Computed values

| crystal | space group | system | experiment | method | remark | result |
|---|---|---|---|---|---|---|
| HfTiSn2C4 | P3m1 | -3% biaxial strain in the (11-20) plane, other dimensions held | - | PBEsol | doubtful | static k value 18.1 |
| Rb2CuAgZn2Se4 | C2/m, #12 | -2.4% uniaxial deformation along [100], cell otherwise fixed | - | PBEsol | without LO-TO splitting | highest optical phonon frequency at Γ 318 cm⁻¹ |
| HfSn3S6Te2 | P3m1 | - | - | HSE06+D3(BJ) | - | V/N 23.4 Å^3/atom |
| 1T-silicon ditelluride | P-3m1, #164 | ε_[11-20] = +2%, uniaxial | - | rVV10 | without LO-TO splitting | highest optical phonon frequency at Γ 268 cm⁻¹ |
| Al2Ga2P2NSb | Pmm2, #25 | - | - | LDA | doubtful: it includes the strain energy of another functional's geometry | ΔHf -0.39 eV/atom |
| zirconium(IV) molybdate | C2/m, #12 | - | - | HSE06+D3(BJ) | - | ΔHf -2.33 eV/atom |
| Lu2Zn2AsSbO2 | P4mm, #99 | - | - | r2SCAN0 | - | theoretical energy gap 1.83 eV |
| YZnIn2 | P4/mmm, #123 | - | - | PET-OMat-S (machine-learned potential) | - | ΔHf -0.38 eV/atom |
| WGe2 | I4/mmm | +1% uniaxial strain along [110], other dimensions held | - | v2-sregTM | - | density of states N(E) averaged over approximately EF ± 0.2 eV 0.240 states/eV per atom; ⟨vF⟩ 4.377 10⁵ m/s |
| InAl2NP2 | Imm2 | +1.5% biaxial strain in the (001) plane | - | PBEsol | - | energy difference ΔE with respect to the unstrained lattice 3.008 meV atom⁻¹; mean in-plane stress (negative in compression) 1.792 GPa |
| GaAl2P3 | P3m1, #156 | ε_[0001] = -1.6%, uniaxial | - | WC | - | theoretical energy gap 1.33 eV |
| Y3Ru2Ni | P4/mmm, #123 | - | - | optB88-vdW | - | theoretical energy gap 0.00 eV |
| PbGe2S2Se | Cmc2_1, #36 | - | - | OFR2 | - | me* 0.24 mₑ |
| barium dioxide | Cmcm, #63 | ε_[010] = -3.6%, uniaxial | unstrained BaO2 (I4/mmm): refractive index = 1.775 (at 589 nm, middle principal value) | HSE06+BSE | - | EB of the lowest-lying direct exciton 1.752 eV; index of refraction n at a wavelength of 589 nm accounting for electron-hole attraction 1.906 |
| InAl4AsSb4 | R3m, #160 | - | - | HSE06 | - | theoretical energy gap 0.55 eV |
| LiCuGa2Se4 | I-4, #82 | ε_[110] = +1.5%, uniaxial | - | vdW-DF | - | energy difference ΔE with respect to the unstrained lattice 0.878 meV atom⁻¹; tension-positive uniaxial stress 0.754 GPa |